{"formula": "Cd2PI", "sg": "R3m", "case": "(11-20) surface, 4.3 Å film", "xc": "DFT-PBEsol", "ionization potential (IP) [eV]": 5.70}
{"formula": "Cd4RbAs3", "sg": "R-3m", "case": "Se at the As position (8-fold site), 1 in 12", "xc": "DFT (r2SCAN)", "electronic DOS in a window of about ±0.4 eV centered on the Fermi energy [states/eV per atom]": 0.093}
{"formula": "Ni2GeSi", "sg": "Pmc21", "case": "(010) surface, 5.6 Å film", "xc": "DFT-PBEsol", "remark": "doubtful: it includes the strain energy of another functional's geometry", "E_surf [J/m²]": 2.41}
{"formula": "HFeO2", "sg": "Pmn21", "case": "Zn at the Fe position, 1 in 8", "xc": "DFT-PBEsol", "lattice parameter along the a axis [Å]": 2.808, "b-axis lattice constant [Å]": 4.228, "cell length c [Å]": 4.722, "⟨d⟩ from the doped site to its 6 NNs [Å]": 2.030, "relative change in volume per atom [%]": 2.563}